Calculated properties

LDA predicts that Gd-substituted polar orthorhombic HfO₂ with Gd on 6.25% of cation sites and 1.56% of the O sites vacant to compensate it ((001) film, -2% biaxial strain, one Hf₃₀Gd₂O₆₃ SQS, lowest-barrier unconstrained switching path found, 32 f.u.) (remark: not checked against measurements; the path passes a structure below both polar states) has an energy barrier for polarization reversal of 31.1 meV per formula unit.
transition-state theory with Eckart tunneling on PW6B95-D3(BJ)//ωB97X-D3(BJ) predicts that the vapor-phase conversion of SiBr(CH₃)₃ and Al(CH₃)₃ into Si(CH₃)₄ and Al(CH₃)₂Br by exchange of ligands (remark: not checked against measurements) has a decadic logarithm of the reaction rate constant in cm³ per molecule per second at 100 °C in the high-pressure limit of -27.3, a decadic logarithm of the reaction rate constant in cm³ per molecule per second at 200 °C in the high-pressure limit of -24.8, a decadic logarithm of the reaction rate constant in cm³ per molecule per second at 300 °C in the high-pressure limit of -23.1 and a decadic logarithm of the reaction rate constant in cm³ per molecule per second at 400 °C in the high-pressure limit of -21.9.
r2SCAN+rVV10 gives the band of the wag of H bonded to Mo and Si (one mode per cell) at the reacting site after the step SiH4 → SiH3* + H* on clean Mo(110) (cell covering 1.1 square nanometres) (remark: not checked against measurements; the product may have lower forms) a surface-normal component of the infrared intensity per cell of 0.0 km/mol.
RPBE on r2SCAN geometries gives the recoil ejection of HF from the surface of rearranged form of amorphous HfO2 with F, then modified (added HF: 5.0 per nm²) (HF with 1 F-Hf bond to the surface given a translational kick straight out along the normal, its F starting 2.49 Å under the highest atom, in a 1.19 nm² cell at 0 K) (remark: not checked against measurements; a learned potential made the glass) an energy cost of removing a neutral HF group with both fragment and surface held rigid of 1.19 eV.